HSE gives Cu2GaAlS4 [I-4] a bulk modulus in HSE06 of 80 GPa, a shear modulus in HSE06 of 37 GPa and a Young's modulus in HSE06 of 96 GPa.
HSE predicts that trigonal ScCuS$_{2}$ [P3m1] has a bulk modulus in HSE06 of 83 GPa, a shear modulus in HSE06 of 38 GPa and a Young's modulus in HSE06 of 98 GPa.
HSE predicts that tetragonal CuPN$_{2}$ [I-42d] has a bulk modulus in HSE06 of 214 GPa, a shear modulus in HSE06 of 112 GPa and a Young's modulus in HSE06 of 286 GPa.
HSE gives RhIr3S6 [R3] a bulk modulus in HSE06 of 179 GPa, a shear modulus in HSE06 of 99 GPa and a Young's modulus in HSE06 of 251 GPa.